DFT results

Formula & Symmetry & Case & Functional & Distance from the Pd atom to its nearest neighbour, O (charge -2) [Å] & Displacement of the Pd atom from the lattice site (charge -2) [Å] & Distance from the Pd atom to its nearest neighbour, O (charge -3) [Å] & Displacement of the Pd atom from the lattice site (charge -3) [Å] \\
\hline
MgAl₂O₄ spinel & Fd3̄m, #227 & Pd dopant on an Al site (PdAl) & HSE & 2.19 & 0.00 & 2.10 & 0.89 \\